ωB97M-V//ωB97X-D3(BJ) predicts that the gas-phase dissociation EtCOMe⁺ → CH3CHC(O)CH3 + H⁺ (parent molecule: 2-butanone) (remark: not checked against measurements) has a reaction energy for dissociation at 0 K of 7.89 eV.
ωB97M-V//ωB97X-D3(BJ) gives the gas-phase reaction PHCl2⁻ → PCl2 + H⁻ (remark: not checked against measurements) a reaction energy for dissociation at 0 K of 3.55 eV.
ωB97M-V//ωB97X-D3(BJ) gives F loss from MoSF2⁺ to give MoSF⁺ in the gas phase (remark: not checked against measurements) a reaction energy for dissociation at 0 K of 4.73 eV.
ωB97M-V//ωB97X-D3(BJ) gives the gas-phase dissociation Al(CF3)Cl2⁺ → AlCl2 + CF3⁺ (remark: not checked against measurements) a reaction energy for dissociation at 0 K of 1.74 eV.
ωB97M-V//ωB97X-D3(BJ) predicts that the gas-phase dissociation AlClI⁻ → AlCl + I⁻ (remark: not checked against measurements) has a reaction energy for dissociation at 0 K of 1.03 eV.
ωB97M-V//ωB97X-D3(BJ) gives the gas-phase dissociation BH3(CO)⁺ (rearranged) → BH2(CO)⁺ + H (remark: not checked against measurements) a reaction energy for dissociation at 0 K of 1.34 eV.
ωB97M-V//ωB97X-D3(BJ) predicts that the gas-phase dissociation ICl3⁻ → ICl2 + Cl⁻ (remark: not checked against measurements) has a reaction energy for dissociation at 0 K of 1.74 eV.
ωB97M-V//ωB97X-D3(BJ) predicts that the gas-phase dissociation InMe2(NCO)⁻ → InMe(NCO) + CH3⁻ (remark: not checked against measurements) has a reaction energy for dissociation at 0 K of 3.63 eV.
ωB97M-V//ωB97X-D3(BJ) gives the gas-phase dissociation Si(nBu)F3⁺ → SiF3⁺ + nBu (remark: not checked against measurements) a reaction energy for dissociation at 0 K of 3.03 eV.
ωB97M-V//ωB97X-D3(BJ) predicts that the gas-phase dissociation SiH2(OiPr)⁺ → SiH(OiPr)⁺ + H (remark: not checked against measurements) has a reaction energy for dissociation at 0 K of 3.70 eV.
ωB97M-V//ωB97X-D3(BJ) gives the gas-phase dissociation SiMe(OEt)2⁺ → SiMe(OEt)⁺ + OEt (remark: not checked against measurements; a structure keeps a stray imaginary mode) a reaction energy for dissociation at 0 K of 5.33 eV.
ωB97M-V//ωB97X-D3(BJ) predicts that the gas-phase dissociation Ni(EtCp)H⁻ → Ni(EtCp)⁻ + H (remark: not checked against measurements; the double hybrid and the other functionals disagree; a ground state's spin is unsure) has a reaction energy for dissociation at 0 K of 3.49 eV.
ωB97M-V//ωB97X-D3(BJ) gives the gas-phase dissociation SnMe3(CH2SiMe3)⁺ → SnMe2(CH2SiMe3) + CH3⁺ (remark: not checked against measurements) a reaction energy for dissociation at 0 K of 4.44 eV.
ωB97M-V//ωB97X-D3(BJ) predicts that the gas-phase reaction SnF(NH2)2⁻ → Sn(NH2)2 + F⁻ (remark: not checked against measurements) has a reaction energy for dissociation at 0 K of 2.38 eV.
ωB97M-V//ωB97X-D3(BJ) predicts that the gas-phase dissociation InMe(NH2)2⁺ → In(NH2)2 + CH3⁺ (remark: not checked against measurements; a structure keeps a stray imaginary mode) has a reaction energy for dissociation at 0 K of 4.34 eV.
ωB97M-V//ωB97X-D3(BJ) gives the gas-phase dissociation AcOnBu⁺ (rearranged) → CH3CH2CH2CH2O + CH3CO⁺ (parent molecule: butyl acetate) (remark: not checked against measurements) a reaction energy for dissociation at 0 K of 2.21 eV.